formula & symmetry & functional & E_f [eV per atom] \\
\hline
TiWB2O8 & I-4m2, tetragonal & DFT-r2SCAN & -2.6 \\
Li7NiMo2O10 & P-1, triclinic & DFT-r2SCAN & -2.2 \\
KTi2As2H & P4/mmm, tetragonal & r2SCAN+rVV10 & -0.8 \\
Cs2RbCuS2 & P4_2/mnm, tetragonal & r2SCAN+rVV10 & -1.0 \\